Calculated properties

* amorphous Ga-Zn oxide (Ga:Zn = 1:1), Ga atom (bonded to 4 O; to 5 O without the defect; 2.12 Å from the defect) at an O vacancy (charge +2; the missing O was bonded to 1 Ga and 3 Zn; nearest metals Ga at 2.1 Å, Zn at 2.2 Å, Zn at 2.2 Å, Zn at 2.2 Å and Ga at 3.0 Å): HSE06 on r2SCAN geometries (remark: such values missed their lab check; a learned potential made the glass; includes a lasting rearrangement of the glass) C_Q (e²qQ/h) of ⁷¹Ga -25.7 MHz
* amorphous In-Ga-Zn-O (In:Ga:Zn = 4:1:1), Ga atom (bonded to 4 O at 1.80 to 1.89 Å), sample 1, generated by quenching, no defect introduced: r2SCAN with semicore states (remark: such values missed their lab check; a learned potential made the glass) C_Q (e²qQ/h) of ⁷¹Ga 21.8 MHz
* amorphous In-Ga-Zn oxide (In:Ga:Zn = 1:3:2), Ga atom (bonded to 5 O; 2.44 Å from the defect) at an O vacancy holding two H (charge +2; as one H on metal and a hydroxyl; the missing O was bonded to 1 Ga and 3 Zn; nearest metals Ga at 1.7 Å, Zn at 2.1 Å, Zn at 2.2 Å, Zn at 2.7 Å and Ga at 3.0 Å): DFT-r2SCAN (remark: such values missed their lab check; a learned potential made the glass; includes a lasting rearrangement of the glass) C_Q (e²qQ/h) of ⁷¹Ga 17.7 MHz, quadrupolar asymmetry 0.50
* amorphous InGaZnO4 of low density (4.75 g/cm³), Ga atom (bonded to 4 O at 1.80 to 1.94 Å), defect-free, quenched sample 3: HSE06 on r2SCAN geometries (remark: such values missed their lab check; a learned potential made the glass) C_Q (e²qQ/h) of ⁷¹Ga 27.6 MHz
* amorphous In-Ga-Zn-O (In:Ga:Zn = 1:1:2), Ga atom (bonded to 4 O; 3.10 Å from the defect) at an O vacancy holding one H (charge +1; as H on metal; the missing O was bonded to 1 In and 2 Zn; nearest metals Zn at 1.8 Å, In at 2.0 Å, Zn at 2.8 Å, Zn at 2.9 Å and Zn at 3.0 Å): DFT-r2SCAN (remark: such values missed their lab check; a learned potential made the glass) C_Q (e²qQ/h) of ⁷¹Ga 10.5 MHz, quadrupolar asymmetry 0.71
* amorphous In-Ga-Zn-O (In:Ga:Zn = 2:3:1), Ga atom (bonded to 4 O; 3.02 Å from the defect) at an O vacancy (charge +2; the missing O was bonded to 1 In, 2 Ga and 1 Zn; nearest metals Ga at 1.9 Å, Ga at 2.2 Å, Zn at 2.3 Å, In at 2.7 Å and Ga at 3.0 Å): LAK on r2SCAN geometries (remark: such values missed their lab check; a learned potential made the glass; the sign means little, as η is near 1) C_Q (e²qQ/h) of ⁷¹Ga 15.2 MHz
* Ga2O3 in the amorphous phase, Ga atom (bonded to 5 O; 3.22 Å from the defect) at an O vacancy (charge +2; the missing O was bonded to 3 Ga; nearest metals Ga at 2.6 Å, Ga at 2.8 Å, Ga at 2.8 Å, Ga at 3.0 Å and Ga at 3.2 Å): HSE06 on r2SCAN geometries (remark: such values missed their lab check; a learned potential made the glass) C_Q (e²qQ/h) of ⁷¹Ga -8.0 MHz
* amorphous In-Ga mixed oxide with a molar In-to-Ga ratio of 3:1, Ga atom (bonded to 4 O at 1.82 to 1.89 Å), sample 4, generated by quenching, no defect introduced: LAK on r2SCAN geometries (remark: such values missed their lab check; a learned potential made the glass) C_Q (e²qQ/h) of ⁷¹Ga 19.9 MHz
* amorphous Ga-Zn mixed oxide with a molar Ga-to-Zn ratio of 5:1, Ga atom (bonded to 5 O; 3.15 Å from the defect) at interstitial H (charge +1; as a hydroxyl; nearest metals Zn at 2.4 Å, Ga at 2.6 Å, Ga at 2.6 Å, Zn at 2.8 Å and Zn at 2.8 Å): LAK on r2SCAN geometries (remark: such values missed their lab check; a learned potential made the glass) C_Q (e²qQ/h) of ⁷¹Ga -16.3 MHz
* amorphous In-Ga-Zn-O (In:Ga:Zn = 3:2:1), Ga atom (bonded to 4 O; to 5 O without the defect; 2.14 Å from the defect) at an O vacancy holding one H (charge +1; as H on metal; the missing O was bonded to 2 In and 2 Ga; nearest metals Ga at 2.1 Å, In at 2.2 Å, In at 2.2 Å, Ga at 2.4 Å and In at 3.5 Å): HSE06 on r2SCAN geometries (remark: such values missed their lab check; a learned potential made the glass) C_Q (e²qQ/h) of ⁷¹Ga 9.8 MHz
* amorphous In-Ga-Zn oxide (In:Ga:Zn = 4:2:3), Ga atom (bonded to 5 O; 3.74 Å from the defect) at an O vacancy holding one H (charge -1; as H on metal; the missing O was bonded to 3 In and 1 Zn; nearest metals In at 2.2 Å, In at 2.2 Å, Zn at 2.3 Å, In at 2.3 Å and Ga at 3.2 Å): DFT-r2SCAN (remark: such values missed their lab check; a learned potential made the glass; it may ionize in a larger cell; metals trap two of the electrons, and in HSE06 such forms are almost never as stable as charge +1) C_Q (e²qQ/h) of ⁷¹Ga -7.9 MHz, quadrupolar asymmetry 0.64
* amorphous In-Ga-Zn-O (In:Ga:Zn = 2:1:1), Ga atom (bonded to 4 O at 1.83 to 1.89 Å) (the highest in coupling of 3 such), sample 6, generated by quenching, no defect introduced: LAK on r2SCAN geometries (remark: such values missed their lab check; a learned potential made the glass) C_Q (e²qQ/h) of ⁷¹Ga 19.0 MHz